Computed values

r2SCAN run on Si: silicon with 1 As and 1 B added, and 1 Si removed, in charge state −1, structure 4d6c38 finished: energy difference ΔE with respect to the starting configuration = -1.00 eV